Computed values

formula & system & theory & remark & result \\
\hline
the reaction Ir(CF3C(O)CC(CF3)O)* → Ir* + CF3C(O)CC(CF3)O* on Ir(111) & - & harmonic transition-state theory on r2SCAN+rVV10//rev-vdW-DF2 & the same calculation in rev-vdW-DF2 missed its lab check on barriers & log10 k$_{fwd}$ (s⁻¹) at 200 °C 1.6; log10 k$_{fwd}$ (s⁻¹) at 300 °C 3.6; log10 k$_{fwd}$ (s⁻¹) at 400 °C 5.1; log10 k$_b$ (s⁻¹ per site, unit coverages) at 300 °C 7.6 \\
MoBr_ads → Mo_ads + Br_ads on tetragonal-phase MoSi$_2$(112), Si-terminated & - & harmonic transition-state theory on RPBE//rev-vdW-DF2 & - & log10 k$_{fwd}$ (s⁻¹) at 200 °C 2.1; log10 k$_{fwd}$ (s⁻¹) at 300 °C 3.9; log10 k$_{fwd}$ (s⁻¹) at 400 °C 5.2; log10 k$_b$ (s⁻¹ per site, unit coverages) at 300 °C 9.8 \\
the reaction MoHCp(CO)3* + H* → MoH(CO)3* + CpH* on Mo(110) & - & harmonic transition-state theory on rev-vdW-DF2 & this method missed its lab check on barriers; only an estimate, as no saddle converged; further bonds break past the saddle & log₁₀(k$_1$/s⁻¹), forward step, per site with θ = 1 for each adsorbed reactant, T = 200 °C -21.7; log₁₀(k$_1$/s⁻¹), forward step, per site with θ = 1 for each adsorbed reactant, T = 300 °C -15.4; log₁₀(k$_1$/s⁻¹), forward step, per site with θ = 1 for each adsorbed reactant, T = 400 °C -11.1; log10 k$_b$ (s⁻¹ per site, unit coverages) at 300 °C -11.8 \\
the reaction CuO* → Cu* + O* on Cu(111) & - & harmonic transition-state theory on RPBE//rev-vdW-DF2 & the saddle has no imaginary mode on a rigid slab & log10 k$_{fwd}$ (s⁻¹) at 200 °C 11.6; log10 k$_{fwd}$ (s⁻¹) at 300 °C 11.7; log10 k$_{fwd}$ (s⁻¹) at 400 °C 11.8; log10 k$_b$ (s⁻¹ per site, unit coverages) at 300 °C 10.7 \\
Al(C$_2$H$_5$)Cl* dissociation into AlCl* and C$_2$H$_5$* on the Al/Ir-terminated IrAl(110) surface & - & harmonic transition-state theory on RPBE//rev-vdW-DF2 & - & log10 k$_{fwd}$ (s⁻¹) at 200 °C 5.0; log10 k$_{fwd}$ (s⁻¹) at 300 °C 6.3; log10 k$_{fwd}$ (s⁻¹) at 400 °C 7.2; log10 k$_b$ (s⁻¹ per site, unit coverages) at 300 °C 4.7 \\
reaction N2H4* → 2 NH2* on Ru(0001) precovered with 1.3 (EtCp) per nm² & 1.59 nm² surface supercell & harmonic transition-state theory on optB88-vdW//rev-vdW-DF2 & the same calculation in rev-vdW-DF2 missed its lab check on clean surfaces' barriers & log10 k$_{fwd}$ (s⁻¹) at 200 °C 11.0; log10 k$_{fwd}$ (s⁻¹) at 300 °C 11.4; log10 k$_{fwd}$ (s⁻¹) at 400 °C 11.7; log10 k$_b$ (s⁻¹ per site, unit coverages) at 300 °C -4.4 \\
CH$_3$NH* → CH$_3$* + NH* on the N-terminated ε-TaN(10-11) surface & - & harmonic transition-state theory on RPBE//rev-vdW-DF2 & - & log10 k$_{fwd}$ (s⁻¹) at 200 °C -0.7; log10 k$_{fwd}$ (s⁻¹) at 300 °C 1.7; log10 k$_{fwd}$ (s⁻¹) at 400 °C 3.4; log10 k$_b$ (s⁻¹ per site, unit coverages) at 300 °C -8.5 \\
WO$_2$(CH$_3$)Cl* + H* → WO$_2$Cl* + CH$_4$* on W(110) & - & harmonic transition-state theory on RPBE//rev-vdW-DF2 & the saddle is only one stage's, and another may be higher; DFT didn't follow the whole path & log₁₀(k$_1$/s⁻¹), forward step, per site with θ = 1 for each adsorbed reactant, T = 200 °C -4.9; log₁₀(k$_1$/s⁻¹), forward step, per site with θ = 1 for each adsorbed reactant, T = 300 °C -1.8; log₁₀(k$_1$/s⁻¹), forward step, per site with θ = 1 for each adsorbed reactant, T = 400 °C 0.4; log10 k$_b$ (s⁻¹ per site, unit coverages) at 300 °C -3.4 \\
reaction HBr* → Br* + H* on Si-terminated C54-TiSi2(111) precovered with 18.4 Si per nm² & 1.36 nm² surface supercell & harmonic transition-state theory on r2SCAN+rVV10//rev-vdW-DF2 & the same calculation in rev-vdW-DF2 missed its lab check on clean surfaces' barriers; the surface itself rearranges; the layer rearranges into a lower form than its reference; an adsorbed state may be short-lived; the layer is metastable; a lower path, on which other bonds change too, may exist & log10 k$_{fwd}$ (s⁻¹) at 200 °C 7.8; log10 k$_{fwd}$ (s⁻¹) at 300 °C 8.5; log10 k$_{fwd}$ (s⁻¹) at 400 °C 9.1; log10 k$_b$ (s⁻¹ per site, unit coverages) at 300 °C -7.7 \\
reaction cyclo[C(CHCH2)CCHCHCH]* → cyclo[C(CH)CCHCHCH]* + CH2* on Si-terminated IrSi(011) (axes b < a < c) & - & harmonic transition-state theory on r2SCAN+rVV10//rev-vdW-DF2 & the same calculation in rev-vdW-DF2 missed its lab check on barriers & log10 k$_{fwd}$ (s⁻¹) at 200 °C -1.7; log10 k$_{fwd}$ (s⁻¹) at 300 °C 1.0; log10 k$_{fwd}$ (s⁻¹) at 400 °C 2.9; log10 k$_b$ (s⁻¹ per site, unit coverages) at 300 °C 2.6 \\
CHCHC(ads) → CCHC(ads) + H(ads) on Al-terminated Al$_3$Ti(110) & - & harmonic transition-state theory on rev-vdW-DF2 & this method missed its lab check on barriers & log10 k$_{fwd}$ (s⁻¹) at 200 °C 3.6; log10 k$_{fwd}$ (s⁻¹) at 300 °C 5.3; log10 k$_{fwd}$ (s⁻¹) at 400 °C 6.5; log10 k$_b$ (s⁻¹ per site, unit coverages) at 300 °C 6.4 \\
reaction Ti(N(CH3)2)* + H* → Ti* + HN(CH3)2* on Si-terminated TiSi(210) (axes b < c < a) & - & harmonic transition-state theory on optB88-vdW//rev-vdW-DF2 & the same calculation in rev-vdW-DF2 missed its lab check on barriers; the saddle is only one stage's, and another may be higher; DFT didn't follow the whole path & log₁₀(k$_1$/s⁻¹), forward step, per site with θ = 1 for each adsorbed reactant, T = 200 °C -3.4; log₁₀(k$_1$/s⁻¹), forward step, per site with θ = 1 for each adsorbed reactant, T = 300 °C -0.6; log₁₀(k$_1$/s⁻¹), forward step, per site with θ = 1 for each adsorbed reactant, T = 400 °C 1.4; log10 k$_b$ (s⁻¹ per site, unit coverages) at 300 °C 5.8 \\